compound; symmetry; case; functional; remark; bond length N-O (at the defect) [Å]
β-Ga2O3; C2/m; interstitial N, charge 0, at a 3-fold site of O, C1 symmetry; HSE06 at r²SCAN's lattice; -; 1.312
monoclinic HfO2; P21/c; Ti on Hf's site next to interstitial N, charge -1, at a 3-fold site of O, C1 symmetry; RPBE at r²SCAN's lattice; the structure may be metastable in r2SCAN; 1.471